Calculations on TaSn (space group P63/mmc) with rev-vdW-DF2 yield a volume of 27.8 Å³ per atom.
Calculations on ZnNi3O4 (space group R-3m) with mBJ yield a mean electron mass of 0.36 electron masses.
With PBE+U, we obtain for K2MgVF7 (space group Imma) a lattice constant a of 7.610 Å, a lattice constant b of 10.72 Å and a lattice constant c of 8.089 Å.
With DFT (PBE), we obtain for EuSnN2 (space group P3m1) (ε_biax = -1% in the (10-10) plane) a volume of 18.2 Å³ per atom.
With optB88-vdW, we obtain for Au2In (space group Amm2) (ε_biax = +3% in the (001) plane) a density of states within about 0.2 eV of the Fermi level of 0.302 states/eV per atom.
Calculations on Hf5TiN6 (space group P4/mmm) (uniaxial strain ε = +2% along [100]) with DFT (PBE) yield a density of states within about 0.4 eV of the Fermi level of 0.339 states/eV per atom.
With PW91, we obtain for Y3NbO7 (space group Cmmm) (remark: doubtful) a mean electron mass of 0.88 electron masses.
With PET-OMAD-S (machine-learned potential), we obtain for CaAl2 (space group I4/mmm) a lowest optical phonon at the zone centre (negative if imaginary) of 169.2 cm⁻¹.
Calculations on MnRuCo2Pb2 (space group P-3m1) (+1.5% uniaxial strain along [1-100]) with DFT (PBE) yield a density of states within about 0.2 eV of the Fermi level of 0.595 states/eV per atom, a spin polarisation near the Fermi level of 13.19 %, a largest spin moment on one atom of 3.493 μB, an energy relative to the unstrained cell of 1.314 meV/atom and a uniaxial stress, positive in tension of 1.806 GPa.
With GFN1-xTB (tight binding), we obtain for Co2Ni3Si10 (space group Immm) (uniaxial strain ε = +2.4% along [010]) an energy relative to the unstrained cell of 0.724 meV/atom and a uniaxial stress, positive in tension of 0.768 GPa.
Calculations on PbGeO2 (space group P4mm) with DFT-LDA yield an elastic constant C13 of 21.65 GPa, an elastic constant C33 of 56.14 GPa, an elastic constant C44 of 28.23 GPa and a Poisson's ratio (Hill average) of 0.278.
In the lab, TaC (Fm-3m) shows a formation enthalpy of -34 kcal/mol (298 K). With PET-OMat-S (machine-learned potential), we obtain for tantalum monocarbide (space group P63mc) an energy of formation of -0.10 eV per atom.
With DFT (PBE), we obtain for Co2PdPtCu4 (space group P4mm) (ε_biax = -0.75% in the (001) plane) a strain normal to the (001) plane of 1.127 %.
Calculations on Mg2SnSiN4 (space group I-4) (+2% equibiaxial strain in (001), other strain components zero) with HSE06@PBE yield a computed band gap of 3.11 eV.
With SevenNet-l3i5 (machine-learned potential), we obtain for In2GaAlO4 (space group P-3m1) an elastic constant C44 of 25.38 GPa, a Poisson's ratio (Hill average) of 0.276, a longitudinal speed of sound in a polycrystal of 5.500 km/s, a transverse speed of sound in a polycrystal of 3.061 km/s and an elastic Debye temperature of 434.1 K.
With SevenNet-l3i5 (machine-learned potential), we obtain for LuYTa2O8 (space group P2) (remark: without LO-TO splitting) a top optical phonon of 792 cm⁻¹.